We ran r²SCAN+U on SrCoCmO4 in I4mm and found that its mean Bader charge on strontium atoms is 1.58 e, its mean Bader charge on cobalt atoms is 1.52 e, its average QTAIM charge on Cm is 2.08 e and its mean Bader charge on oxygen atoms is -1.29 e.